formula	space group	case	experiment	functional	remark	result
rhombohedral BFO	-	neutral O self-interstitial, 30-atom simulation cell, with respect to the elemental phases	-	r2SCAN	doubtful: it includes the strain energy of another functional's geometry	defect formation energy 1.26 eV
InGaNAs	R3m	(11-20) surface, 3.6 Å film	-	PBEsol	-	γ_surf 0.08 J/m2
ScVS₂Se₂	P3m1, no. 156	-	-	rev-vdW-DF2	-	density of states within about 0.4 eV of the Fermi energy 0.491 states/eV per atom; near-EF spin polarization -9.66 %; largest local magnetic moment (spin contribution) 0.844 μ_B
WMoN₂	P6₃/mmc, no. 194	neutral Mo-site vacancy, 32-atom simulation cell	-	PBE	-	avg. 1NN radial relaxation around the defect (+ outward, − inward) 0.004 Å; maximum displacement of a host atom from its unrelaxed position 0.092 Å
calcium difluoride	Pnma, no. 62	(010) face, 5.3 Å thin film	CaF2 (Fm-3m): surface energy = 0.45 J/m² (298 K)	SevenNet-l3i5 (machine-learned potential)	-	γ_surf 0.51 J/m2
Mo2S3Se	P3m1	neutral S-on-Mo antisite (next to 6 S), 24-atom cell	-	PBEsol	doubtful: the moment doesn't fit the electron count, so bands are partly filled on this k-mesh	total spin magnetic moment of the cell 0.680 μ_B; largest local magnetic moment (spin contribution) 0.110 μ_B
matlockite-type SrFBr	-	(100) face, 8.4 Å thin film	-	HSE06@PBE	-	calculated energy gap 5.45 eV
zinc-blende GaAs	F-43m	-	formation enthalpy = -71 kJ/mol (298 K)	SCAN	doubtful: it includes the strain energy of another functional's geometry	formation enthalpy -0.36 eV atom⁻¹
TiAl₂	Cmmm, no. 65	(010) face, 12.2 Å thin film	-	r2SCAN	-	γ_surf 1.70 J/m2
Ga2PN	P3m1	-	-	HSE06	-	calculated energy gap 0.00 eV
ZrTiSi₂	Pmn2₁, no. 31	-	-	PBE	-	density of states within about 0.2 eV of the Fermi energy 0.306 states/eV per atom
NbS₂Cl₂	C2/m, no. 12	two-dimensional crystal, 1-layer	-	LDA	-	electron affinity (EA) 4.26 eV